## intermetallic Zr<sub>2</sub>Ta<sub>2</sub>AgAu [P4mm]
r2SCAN+SOC results
D(E) averaged from about 0.4 eV below to about 0.4 eV above E<sub>F</sub>: 0.814 states/eV per atom
excess enthalpy over a mechanical mixture of P4/nmm ZrTaAg and P4/nmm ZrTaAu: -3.649 meV/atom

## Ba<sub>2</sub>STe [R-3m]
HSE06 hybrid DFT results
calculated energy band gap: 2.4 eV

## intermetallic TaIrCu<sub>4</sub> [F-43m]
HSE06 hybrid DFT results
frequency of the lowest Γ-point optical mode (negative values denote imaginary frequencies): 89.52 cm⁻¹

## SrMgAg2Al2 [C2/m]
HSE06 hybrid DFT results
D(E) averaged from about 0.4 eV below to about 0.4 eV above E<sub>F</sub>: 0.338 states/eV per atom

## Ag<sub>2</sub>AsBiO<sub>6</sub> [C2]
AM05 results
remark: doubtful: it includes the strain energy of another functional's geometry
ΔE<sub>f</sub>: -0.6 eV atom⁻¹

## Pt3Ag2Cu [P-3m1]
EAM (force field) results
G<sub>VRH</sub>: 53.60 GPa
Young's modulus E in the Hill approximation: 146.5 GPa
elastic stiffness constant C<sub>11</sub>: 327.6 GPa
elastic stiffness constant C<sub>12</sub>: 181.7 GPa
elastic stiffness constant C<sub>13</sub>: 127.9 GPa
elastic stiffness constant C<sub>33</sub>: 200.9 GPa

## intermetallic YRhPt [Imma]
MACE-MPA-0 (machine-learned potential) results
bulk modulus: 151 GPa

## CHf<sub>2</sub>N<sub>2</sub>V [Imm2], on the lattice of Hf2TiCN2
DFT (PBEsol) results
average nearest-neighbour interatomic distance: 2.171 angstrom
mean distance between the vanadium site and the 6 closest atoms: 2.211 angstrom

## intermetallic SrMn<sub>2</sub>Bi<sub>2</sub> [P-3m1]
DFT (PBEsol) results
remark: not the ground state
ΔE<sub>f</sub>: 0.1 eV atom⁻¹

## Fe<sub>5</sub>Al<sub>4</sub>Si (iron aluminum silicide) [P4/mmm]
PBEsol+DMFT results
max. long-lived d moment (PM state): 0.573 μB
instantaneous d-shell moment (maximum over sites): 1.717 μB
mass enhancement factor: 1.601

## BLiO<sub>4</sub>Sn [I-4]
optPBE-vdW results
remark: doubtful
harmonic mean of the directional hole effective masses: 2.801 m₀

## CdCu<sub>2</sub>O<sub>4</sub>Si [C2/m]
DFT-LDA results
V/N: 11 Å3/atom

## Al3GaPAsSb2 [Amm2]
PBEsol+D3(BJ)-ATM results
frequency of the lowest Γ-point optical mode (negative values denote imaginary frequencies): 47.06 cm⁻¹

## S<sub>5</sub>Se<sub>3</sub>Sn<sub>3</sub>Ta [Pm], on the lattice of VSn3S5Se3
rVV10+SOC results
D(E) averaged from about 0.4 eV below to about 0.4 eV above E<sub>F</sub>: 0.208 states/eV per atom

## intermetallic TaCr<sub>2</sub>Mn [F-43m]
N12 results
remark: without LO-TO splitting
highest phonon wavenumber at q = 0 (without LO–TO splitting): 300 cm⁻¹

## intermetallic TaNbW<sub>10</sub> [P-1]
HSE06 hybrid DFT results
calculated energy band gap: 0.0 eV